Computed values

HSE06 gives ZrAuIn [P6<sub>3</sub>/mmc, hexagonal] a calculated band gap of 0.0 eV.
r²SCAN+U+rVV10 gives HgNi<sub>5</sub>Br<sub>12</sub> [C2/m, monoclinic] an electrons per atom (filled shells, Hg 5d) of 10, a band centre from the valence band top (filled shells, Hg 5d) of -5.82 eV, an electrons per atom (filled shells, Ni 3d) of 8.3, a band centre from the valence band top (filled shells, Ni 3d) of -3.55 eV, an electrons per atom (filled shells, Br 4p) of 5.5 and a band centre from the valence band top (filled shells, Br 4p) of -2.17 eV.
HSE06 predicts that Mg<sub>3</sub>TcN<sub>4</sub> [Pmn2<sub>1</sub>, orthorhombic] has a sizes of the largest moments within atomic spheres (Tc) of 0.47 μB.
r²SCAN predicts that Ta<sub>2</sub>VC<sub>3</sub> [C2/m, monoclinic] has an elastic constant (C44) of 243 GPa, an elastic constant (C55) of 238 GPa, an elastic constant (C66) of 209 GPa, an elastic constant (C15) of -32.8 GPa, an elastic constant (C25) of 16.6 GPa and an elastic constant (C35) of -8.7 GPa.
r²SCAN + SOC predicts that NaZnAsS<sub>3</sub> [P2<sub>1</sub>/m, monoclinic] has a r2SCAN gap with the coupling of 1.51 eV.
r²SCAN predicts that EuI2·2H2O [C2/c] has a distance to the next valence band of its spin of 0.00 eV and a distance to the valence top of the other spin of 2.46 eV.
r²SCAN gives Ca<sub>3</sub>In<sub>2</sub>P<sub>4</sub> [C2/c, monoclinic] a hole mass (at 5° from [101]) of 0.20 m_e, a hole mass (along b) of 0.57 m_e and a hole mass (at 23° from c) of 0.80 m_e.
r²SCAN+U predicts that BiMgNi<sub>2</sub>O<sub>6</sub> [R3, rhombohedral] has a volume of 11 Å³ per atom.
r²SCAN predicts that Zn<sub>4</sub>Ga<sub>2</sub>Al [R-3m, rhombohedral] has a states at the Fermi level of 0.29 per eV per atom.
r²SCAN+U+rVV10 gives Cs<sub>2</sub>Co(CO<sub>3</sub>)<sub>2</sub> [C2/m, monoclinic] an electron effective mass of 48.00 electron masses.
r²SCAN predicts that Co<sub>2</sub>Rh [Cm, monoclinic] (remark: metallic, and in good metals electrons carry most of the heat) has a bulk over shear modulus of 2.42, a longitudinal sound speed of 5.88 km/s, a transverse sound speed of 3.04 km/s, a mean sound speed of 3.40 km/s, a Debye temperature of 442 K and a minimum lattice thermal conductivity of 1.3 W/(m K).
r²SCAN gives Ta<sub>3</sub>Si [Pnma, orthorhombic] a mean Bader basin volume (Ta) of 16.6 Å³ and a mean Bader basin volume (Si) of 17.5 Å³.
r²SCAN+rVV10 predicts that AsSeBr [P2<sub>1</sub>/m, monoclinic] has an electron effective mass of 0.43 electron masses.
r²SCAN predicts that Y3Mg3Ir2Ga [P-62m] has a states at Fermi level with spin-orbit coupling of 0.50 per eV per atom.
r²SCAN predicts that Na<sub>2</sub>Mn<sub>2</sub>SnS<sub>6</sub> [C2/m, monoclinic] has a quadrupole coupling size (Mn) of 7.26 MHz, a highest NQR line (Mn) of 2.16 MHz, a field gradient Vzz (Sn) of 10.4 ×10²¹ V/m² and a field gradient's asymmetry (Sn) of 0.20.
r²SCAN gives Ti<sub>6</sub>GaN [R-3, rhombohedral] an electrons per atom (filled shells, Ti 3d) of 2.8, a band centre from the Fermi level (filled shells, Ti 3d) of -1.32 eV, an electrons per atom (filled shells, Ga 4s) of 1.2, a band centre from the Fermi level (filled shells, Ga 4s) of -6.85 eV, an electrons per atom (filled shells, Ga 4p) of 2.8 and a band centre from the Fermi level (filled shells, Ga 4p) of -2.34 eV.